Calculated properties

According to DFT-PBE, ordered Zr₀.₅Hf₀.₅Si [Pmmm] has a DOS within ~0.2 eV of E_F of 0.443 states/eV per atom and an avg. Fermi velocity v_F of 4.424 10⁵ m/s.
At the PET-OMat-S (machine-learned potential) level, MnCoPd3Ni3 [P-4m2] (remark: without LO-TO splitting) shows a highest Γ-point phonon frequency of 247 cm⁻¹.
At the DFT (LDA) level, BaMoP2O8 [C2/m] (+1% uniaxial strain along [001]) shows a magnetic moment of 0.17 μB per atom.
At the HSE06@PBE level, Cs₂K₃LiO₂Te [P4̄m2] shows a computed E_gap of 1.98 eV.
According to DFT-r2SCAN, Ba2ZrNbO6 [P4/mmm] (on the lattice of Sr2ZrNbO6) has a DOS within ~0.2 eV of E_F of 0.244 states/eV per atom.
According to PET-MAD-S 1.6 (machine-learned potential), Ca4BiNbS8 [C2/m] has a formation energy from the elements of -1.51 eV per atom.
At the DFT-PBE level, ordered FeS₀.₅Se₀.₅ [C222] shows an a-axis lattice constant of 5.383 angstrom, a lattice constant b of 5.453 angstrom, a unit-cell edge length c of 5.139 angstrom, a density ρ of 4.903 g/cm^3 and a mean NN distance of 2.269 angstrom.
At the HSE06@PBE level, InF₃ [R3̄c] shows a computed minimum vertical band gap of 6.300 eV. When it is measured, the band gap is 8.2 eV.
According to DFT-PBEsol, CsH2PO4 [P21] (-0.8% biaxial strain in the (001) plane) has a strain energy E_s of 0.605 meV per atom and an average in-plane stress (tensile positive) of -0.586 GPa.
According to DFT-PBE, CuInF₄ [Cmmm] (sheared by +3.6% between the [010] and [100] axes) has a magnetic moment of 0.03 μB per atom.
According to DFT-PBE, Nb₄AlC₃ [P6₃/mmc] has a DOS within ~0.4 eV of E_F of 0.296 states/eV per atom.
At the B3LYP level, beta-CsPbI₃ ((001) plane strained biaxially by -4.5%) shows a computed E_gap of 2.03 eV.